- TiGe2O6 (space group C2), in the TiSi2O6 lattice: DFT-r2SCAN conduction-band effective mass 1.43 m_0
- SnGeS2 (space group P4mm): DFT-PBE (remark: doubtful: the gap is so narrow that the bands may be inverted) conduction-band effective mass 0.30 m_0
- CaCo2ZrO6 (space group R32): DFT-PBEsol (remark: doubtful: the gap is so narrow that the bands may be inverted) conduction-band effective mass 3.08 m_0
- Bi2WO6 (BWO) (space group Aea2), under uniaxial strain of -1.6% in the [001] direction: DFT-PBEsol (remark: doubtful) conduction-band effective mass 1.32 m_0
- HfZrO4 (HZO) (space group I41/a), uniaxial ε_[001] = +1.6%, ε⊥ = 0: DFT-PBE conduction-band effective mass 0.90 m_0
- cubic perovskite CsCdBr3 (space group Pm-3m): SCAN conduction-band effective mass 0.19 m_0
- Zr2SrBaO6 (space group P4/mmm): DFT-r2SCAN conduction-band effective mass 0.51 m_0
- GaRbO2 (space group Fd-3m), biaxially strained by +1% in the (001) plane: DFT (LDA) conduction-band effective mass 0.30 m_0
- SbGa4PAs4 (space group Cm): DFT-PBE (remark: doubtful: the gap is so narrow that the bands may be inverted) conduction-band effective mass 0.23 m_0
- Li2TaNbO6 (space group R3), at 6 GPa: DFT-PBE (remark: doubtful) conduction-band effective mass 1.47 m_0
- ScGe2SbTe5 (space group P3m1): DFT (LDA) (remark: doubtful: the gap is so narrow that the bands may be inverted) conduction-band effective mass 0.19 m_0
- Ga4ScAlN6 (space group Cm), -3.6% uniaxial strain along [001], other dimensions held: r2SCAN+D3(BJ)-ATM conduction-band effective mass 0.25 m_0